Computed values

When an individual Ir adatom at the Re(0001) B-step with triangular microfacets is calculated with transition-state theory on PBEsol with r2SCAN+rVV10's prefactor (remark: the same calculation in r2SCAN+rVV10 missed its lab check on barriers), the hop-over (roll-over) step-descent rate per path at 25 °C is 7200 s⁻¹, the hop-over (roll-over) step-descent rate per path at 100 °C is 380000 s⁻¹, the hop-over (roll-over) step-descent rate per path at 250 °C is 3.5e+07 s⁻¹ and the hop-over (roll-over) step-descent rate per path at 400 °C is 4.3e+08 s⁻¹. When Os/Os(0001), single adatom at a B-type step is calculated with transition-state theory on RPBE with r2SCAN+rVV10's prefactor (remark: the same calculation in r2SCAN+rVV10 missed its lab check on barriers), the hop-over (roll-over) step-descent rate per path at 25 °C is 760 s⁻¹, the hop-over (roll-over) step-descent rate per path at 100 °C is 68000 s⁻¹, the hop-over (roll-over) step-descent rate per path at 250 °C is 1.2e+07 s⁻¹ and the hop-over (roll-over) step-descent rate per path at 400 °C is 2e+08 s⁻¹. We ran transition-state theory on PBEsol on an individual Ag adatom at the Zr(0001) B-step with triangular microfacets (remark: the same calculation in r2SCAN+rVV10 missed its lab check on barriers) and found that its hop-over (roll-over) step-descent rate per path at 25 °C is 7.3 s⁻¹, its hop-over (roll-over) step-descent rate per path at 100 °C is 1400 s⁻¹, its hop-over (roll-over) step-descent rate per path at 250 °C is 530000 s⁻¹ and its hop-over (roll-over) step-descent rate per path at 400 °C is 1.4e+07 s⁻¹. We ran transition-state theory on PBEsol with r2SCAN+rVV10's prefactor on an individual Zn adatom at the Al(111) B-step with triangular microfacets (remark: the same calculation in r2SCAN+rVV10 missed its lab check on barriers; only a scale, as the barrier is under 3 kT) and found that its hop-over (roll-over) step-descent rate per path at 100 °C is 7.9e+10 s⁻¹, its hop-over (roll-over) step-descent rate per path at 250 °C is 1.7e+11 s⁻¹ and its hop-over (roll-over) step-descent rate per path at 400 °C is 2.7e+11 s⁻¹. We ran transition-state theory on r2SCAN+rVV10 with PBEsol's prefactor on a single Zr adatom at a B step (with a triangular microfacet) of Ru(0001) (remark: this method missed its lab check on barriers; the program warned about an electronic state; the slab's magnetism may be an artefact) and found that its hop-over (roll-over) step-descent rate per path at 25 °C is 7.6e-05 s⁻¹, its hop-over (roll-over) step-descent rate per path at 100 °C is 0.16 s⁻¹, its hop-over (roll-over) step-descent rate per path at 250 °C is 940 s⁻¹ and its hop-over (roll-over) step-descent rate per path at 400 °C is 120000 s⁻¹. When a single Ag adatom at a B step (with a triangular microfacet) of Au(111) is calculated with transition-state theory on RPBE with r2SCAN+rVV10's prefactor (remark: the same calculation in r2SCAN+rVV10 missed its lab check on barriers), the hop-over (roll-over) step-descent rate per path at 25 °C is 2.3e+08 s⁻¹, the hop-over (roll-over) step-descent rate per path at 100 °C is 1.4e+09 s⁻¹, the hop-over (roll-over) step-descent rate per path at 250 °C is 1e+10 s⁻¹ and the hop-over (roll-over) step-descent rate per path at 400 °C is 3.2e+10 s⁻¹. We ran transition-state theory on PBEsol with r2SCAN+rVV10's prefactor on a single Cu adatom at an A step (with a square microfacet) of Mg(0001) (remark: the same calculation in r2SCAN+rVV10 missed its lab check on barriers; the adatom is metastable, as it's lower once it enters or rearranges the surface) and found that its hop-over (roll-over) step-descent rate per path at 25 °C is 3e+07 s⁻¹, its hop-over (roll-over) step-descent rate per path at 100 °C is 2.9e+08 s⁻¹, its hop-over (roll-over) step-descent rate per path at 250 °C is 3.9e+09 s⁻¹ and its hop-over (roll-over) step-descent rate per path at 400 °C is 1.7e+10 s⁻¹. We ran transition-state theory on RPBE with PBEsol's prefactor on a single Co adatom at a close-packed step on vicinal Rh(100) (remark: the same calculation in r2SCAN+rVV10 missed its lab check on barriers) and found that its hop-over (roll-over) step-descent rate per path at 25 °C is 2.8e-05 s⁻¹, its hop-over (roll-over) step-descent rate per path at 100 °C is 0.077 s⁻¹, its hop-over (roll-over) step-descent rate per path at 250 °C is 640 s⁻¹ and its hop-over (roll-over) step-descent rate per path at 400 °C is 96000 s⁻¹. When a single Cu adatom at a B step (with a triangular microfacet) of Zn(0001) is calculated with transition-state theory on RPBE with r2SCAN+rVV10's prefactor (remark: the same calculation in r2SCAN+rVV10 missed its lab check on barriers; only a scale, as the barrier is under 3 kT), the hop-over (roll-over) step-descent rate per path at 25 °C is 5.9e+11 s⁻¹, the hop-over (roll-over) step-descent rate per path at 100 °C is 7.5e+11 s⁻¹, the hop-over (roll-over) step-descent rate per path at 250 °C is 1e+12 s⁻¹ and the hop-over (roll-over) step-descent rate per path at 400 °C is 1.2e+12 s⁻¹. We ran transition-state theory on RPBE on a single Cr adatom at a close-packed step on vicinal Ni(100) (remark: the same calculation in r2SCAN+rVV10 missed its lab check on barriers) and found that its hop-over (roll-over) step-descent rate per path at 25 °C is 3.1 s⁻¹, its hop-over (roll-over) step-descent rate per path at 100 °C is 840 s⁻¹, its hop-over (roll-over) step-descent rate per path at 250 °C is 490000 s⁻¹ and its hop-over (roll-over) step-descent rate per path at 400 °C is 1.7e+07 s⁻¹.